## tungsten trioxide (WO3) (space group No. 74)
PBE results
computed bandgap: 0.71 eV
measured: WO3 (P21/c): band gap = 2.7 eV (n-type)